DFT results

- Ni4Ga3Al in Im-3m: DFT (PBEsol) crystallographic density Dx 8.27 g cm⁻³, density of states at the Fermi level 0.42 per eV per atom